Calculations on CaPbHfZrO6 (space group Cm) with MS-B86bl yield a V/N of 14 Å^3/atom.